DFT results

## Cu2 Si2 Sr1 in I4/mmm
r²SCAN results
shear modulus: 61.9 GPa
Young's modulus: 152 GPa
Poisson ratio: 0.23
density: 5.21 g/cm³
hydrostatic bulk modulus: 92.0 GPa
universal anisotropy index: 0.14

## Ge1 N1 Sc3 in P4/mbm
r²SCAN results
shear modulus: 73.2 GPa
Young's modulus: 183 GPa
Poisson ratio: 0.25
density: 4.45 g/cm³
hydrostatic bulk modulus: 121 GPa
universal anisotropy index: 0.02